Simulation summary

compound, space group, system, functional, remark, result
HfS2Br2, C2/m, "+4.5% biaxial strain in the (001) plane, other dimensions held", HSE06+D3, doubtful: two programs disagree under rev-vdW-DF2, strain-induced change in total energy 28.02 meV/atom
tetragonal Sc2ZnSb4, P-4m2, -1.6% biaxial strain in the (001) plane, DFT (PBEsol), doubtful, strain-induced change in total energy 4.248 meV/atom
Co2PtNi3, P3m1, -1.2% biaxial strain in the (0001) plane, EAM (force field), -, strain-induced change in total energy 3.617 meV/atom; direction-averaged in-plane stress σ_ip (positive for tension) -4.287 GPa
Ti4CoCu3, I4mm, +0.8% biaxial strain in the (001) plane, EAM (force field), -, strain-induced change in total energy 0.396 meV/atom; direction-averaged in-plane stress σ_ip (positive for tension) 0.525 GPa